Ag<sub>4</sub>ZnCuAl<sub>2</sub> (space group Cmmm), in the unit cell of Pd<sub>4</sub>ZnCuAl<sub>2</sub> | r²SCAN | softest optical mode frequency at q = 0 (negative if unstable): -64.54 cm⁻¹
Mg<sub>2</sub>InN (space group R-3m) | r2SCAN+SOC | ΔH<sub>f</sub>: -0.57 eV atom⁻¹
HfSn<sub>2</sub>Se<sub>6</sub> (space group P-3m1) | r2SCAN+D3(BJ) | softest optical mode frequency at q = 0 (negative if unstable): 16.97 cm⁻¹
In<sub>4</sub>PSb<sub>3</sub> (space group R3m) | PET-OMAD-S (machine-learned potential) | atomic volume: 32.2 Å3/atom
CaIn<sub>2</sub>Sn<sub>2</sub> (space group P-3m1), in the unit cell of CaIn<sub>2</sub>Ge<sub>2</sub> | HSE | DOS near E<sub>F</sub> (about ±0.2 eV): 0.120 states/eV per atom
LuCoC<sub>2</sub> (space group Amm2), under +1.5% shear between [001] and [010] | HSE12 | softest optical mode frequency at q = 0 (negative if unstable): 158.8 cm⁻¹
Ta2S5 (space group C2/c) | PBE0-1/3 | calculated E<sub>g</sub> (direct): 2.114 eV
Cu3Au-type PtNi<sub>3</sub>, biaxially strained by +2% in the (110) plane | PET-OMat-S (machine-learned potential) | strain energy: 11.21 meV per atom | mean biaxial stress (tension positive): 7.288 GPa
PdP<sub>2</sub>S<sub>6</sub> (space group Pmna) | MACE-MPA-0 (machine-learned potential) | ΔH<sub>f</sub>: -0.19 eV atom⁻¹
InTi<sub>2</sub>AlSb<sub>4</sub> (space group R3m) | GAM | DOS near E<sub>F</sub> (about ±0.2 eV): 0.438 states/eV per atom | spin polarisation of the electronic states near the Fermi level: -8.26 % | maximum site-projected spin moment: 0.910 μ_B
Al<sub>4</sub>N<sub>3</sub>As (space group Pmm2), in the unit cell of Ga<sub>4</sub>N<sub>3</sub>As | HSE | DOS near E<sub>F</sub> (about ±0.2 eV): 0.075 states/eV per atom
Fe<sub>2</sub>Co (space group I4/mmm), under 8 GPa | GGA-PBEsol | atomic volume: 10.7 Å3/atom